DFT results

Compound & Space group & System & Functional & Remark & Result & measured \\
\hline
BaAs2O6 & P63/mcm & temperature: 300 & Boltzmann equation in the hybrid HSE06 & - & average lattice thermal conductivity at room temperature from the Boltzmann transport equation (HSE06) 13.22 W m⁻¹ K⁻¹; κ$_L$ along the lowest-κ$_L$ direction (HSE06, 300 K) 6.25 W m⁻¹ K⁻¹; HSE06 anisotropy ratio (max/min) of the lattice thermal conductivity at room temperature 2.7; average frequency-normalised phonon broadening at room temperature at the HSE06 level 0.9 %; wave-like tunneling fraction of κ$_L$ at room temperature from the Boltzmann transport equation with HSE06 2.55 % & - \\
AlN (aluminum nitride) & F-43m & temperature: 300 & Boltzmann equation in the hybrid HSE06 & - & average lattice thermal conductivity at room temperature from the Boltzmann transport equation (HSE06) 313.58 W m⁻¹ K⁻¹; HSE06 Boltzmann-transport lattice thermal conductivity κ$_l$ along the poorest-conducting direction at room temperature 313.58 W m⁻¹ K⁻¹; κ$_L$ anisotropy (max/min) at room temperature from the HSE06 phonon BTE 1.00; phonon ⟨Γ/ω⟩ at room temperature (HSE06, BTE) 0.20 %; wave-like tunneling fraction of κ$_L$ at room temperature from the Boltzmann transport equation with HSE06 1.00 % & AlN (P63mc): thermal conductivity = 260 W/(m K) (substrate ceramic) \\
kyanite (Al2SiO5) & P-1 & temperature: 300 & Boltzmann equation in the hybrid HSE06 & - & average lattice thermal conductivity at room temperature from the Boltzmann transport equation (HSE06) 22.07 W m⁻¹ K⁻¹; κ$_L$ along the lowest-κ$_L$ direction (HSE06, 300 K) 20.1 W m⁻¹ K⁻¹; κ$_L$ anisotropy (max/min) at room temperature from the HSE06 phonon BTE 1.26; phonon ⟨Γ/ω⟩ at room temperature (HSE06, BTE) 0.80 %; wave-like tunneling fraction of κ$_L$ at room temperature from the Boltzmann transport equation with HSE06 3.92 % & thermal conductivity = 14.2 W/(m K) (kyanite, polycrystal, 298 K) \\
CuRhO2 & P63/mmc & temperature: 300 & Boltzmann equation in the hybrid HSE06 & - & average lattice thermal conductivity at room temperature from the Boltzmann transport equation (HSE06) 118.50 W m⁻¹ K⁻¹; HSE06 Boltzmann-transport lattice thermal conductivity κ$_l$ along the poorest-conducting direction at room temperature 114.18 W m⁻¹ K⁻¹; κ$_L$ anisotropy (max/min) at room temperature from the HSE06 phonon BTE 1.06; phonon ⟨Γ/ω⟩ at room temperature (HSE06, BTE) 0.28 %; wave-like tunneling fraction of κ$_L$ at room temperature from the Boltzmann transport equation with HSE06 0.17 % & - \\
rutile tin dioxide & P4$_2$/mnm & temperature: 300, grain: 20 & Boltzmann equation in the hybrid HSE06 & - & average lattice thermal conductivity at room temperature from the Boltzmann transport equation (HSE06) 46.90 W m⁻¹ K⁻¹; HSE06 Boltzmann-transport lattice thermal conductivity κ$_l$ along the poorest-conducting direction at room temperature 39.71 W m⁻¹ K⁻¹; κ$_L$ anisotropy (max/min) at room temperature from the HSE06 phonon BTE 1.54; phonon ⟨Γ/ω⟩ at room temperature (HSE06, BTE) 0.69 %; wave-like tunneling fraction of κ$_L$ at room temperature from the Boltzmann transport equation with HSE06 0.36 %; directionally averaged HSE06 κ$_L$ at room temperature with 20 nm grains 12.3 W m⁻¹ K⁻¹ & thermal conductivity = 0.295 W/(cm K) (ceramic, 314.6 K, 98 wt% SnO2, bulk density 6.62 g/cm3) \\
Sc$_2$O$_2$S (scandium oxysulfide) & P-3m1 & temperature: 300, grain: 20 & Boltzmann equation in the hybrid HSE06 & - & average lattice thermal conductivity at room temperature from the Boltzmann transport equation (HSE06) 14.29 W m⁻¹ K⁻¹; HSE06 Boltzmann-transport lattice thermal conductivity κ$_l$ along the poorest-conducting direction at room temperature 10.94 W m⁻¹ K⁻¹; κ$_L$ anisotropy (max/min) at room temperature from the HSE06 phonon BTE 1.46; phonon ⟨Γ/ω⟩ at room temperature (HSE06, BTE) 1.26 %; wave-like tunneling fraction of κ$_L$ at room temperature from the Boltzmann transport equation with HSE06 1.48 %; directionally averaged HSE06 κ$_L$ at room temperature with 20 nm grains 6.7 W m⁻¹ K⁻¹ & - \\
FeAlF6 & R-3 & temperature: 300 & Boltzmann equation in the hybrid HSE06 & without scattering by spins & average lattice thermal conductivity at room temperature from the Boltzmann transport equation (HSE06) 6.74 W m⁻¹ K⁻¹; HSE06 Boltzmann-transport lattice thermal conductivity κ$_l$ along the poorest-conducting direction at room temperature 6.30 W m⁻¹ K⁻¹; κ$_L$ anisotropy (max/min) at room temperature from the HSE06 phonon BTE 1.21 & - \\
ZnBeSe$_2$ & P-4m2 & temperature: 300 & Boltzmann equation in the hybrid HSE06 & - & average lattice thermal conductivity at room temperature from the Boltzmann transport equation (HSE06) 22.87 W m⁻¹ K⁻¹; HSE06 Boltzmann-transport lattice thermal conductivity κ$_l$ along the poorest-conducting direction at room temperature 18.65 W m⁻¹ K⁻¹; κ$_L$ anisotropy (max/min) at room temperature from the HSE06 phonon BTE 1.34; phonon ⟨Γ/ω⟩ at room temperature (HSE06, BTE) 0.55 %; wave-like tunneling fraction of κ$_L$ at room temperature from the Boltzmann transport equation with HSE06 0.21 % & - \\